Computed values

Calculations on NbMoN<sub>2</sub> in Pmma, #51 with HSE yield an electronic DOS in a window of about ±0.4 eV centered on the Fermi energy of 0.358 states/eV per atom.
Calculations on Y<sub>2</sub>IrCoZn in Imm2, #44 with GGA-PBEsol yield an electronic DOS in a window of about ±0.4 eV centered on the Fermi energy of 0.697 states/eV per atom.
With r²SCAN, we obtain for a neutral Sn vacancy (site 4 of 4) in Sn2Ge3 in Cm (30-atom cell) an electronic DOS in a window of about ±0.4 eV centered on the Fermi energy of 0.228 states/eV per atom.
Calculations on Ag substituting for Ir (next to 8 Cu, 2 Ir and 2 Pt) in Ir3PtCu4 in C2/m (16.7% Ag) with WC yield an electronic DOS in a window of about ±0.4 eV centered on the Fermi energy of 0.913 states/eV per atom.
Calculations on an In dopant on an Au site (8-fold site) in Zr<sub>4</sub>NbAu<sub>3</sub> in P4/mmm, #123 (1 of 12 replaced) with HSE yield an electronic DOS in a window of about ±0.4 eV centered on the Fermi energy of 0.792 states/eV per atom.
Calculations on Si substituting for Ge (next to 3 Ge, 2 Ni, 2 Pd and 2 Zr) in Zr2PdNiGe4 in Pm (1 in 16) with r2SCAN+rVV10 yield an electronic DOS in a window of about ±0.4 eV centered on the Fermi energy of 0.358 states/eV per atom.
Calculations on a Co dopant on a Ni site (6-fold site) in Ti<sub>4</sub>Ni<sub>7</sub>Ge<sub>6</sub> in Im-3m, #229 (1 of 14 replaced) with HSE yield an electronic DOS in a window of about ±0.4 eV centered on the Fermi energy of 0.613 states/eV per atom.
With DFT-LDA, we obtain for Sr3TaGa2O9 in P-3m1 an electronic DOS in a window of about ±0.4 eV centered on the Fermi energy of 0.422 states/eV per atom.
Calculations on TiAu<sub>4</sub> in C2/m, #12 with HISS yield an electronic DOS in a window of about ±0.4 eV centered on the Fermi energy of 0.419 states/eV per atom.
With HISS, we obtain for Ag<sub>3</sub>CuCo<sub>2</sub>Sn<sub>2</sub> in R-3m, #166 an electronic DOS in a window of about ±0.4 eV centered on the Fermi energy of 0.206 states/eV per atom.
With optB86b-vdW, we obtain for Pd<sub>3</sub>NiSi<sub>4</sub> in Pm, #6 an electronic DOS in a window of about ±0.4 eV centered on the Fermi energy of 0.296 states/eV per atom.
Calculations on an Au dopant on a Ru site in L12 NbRu<sub>3</sub> in Pm-3m, #221 (1 of 24 replaced) with HSE yield an electronic DOS in a window of about ±0.4 eV centered on the Fermi energy of 0.781 states/eV per atom.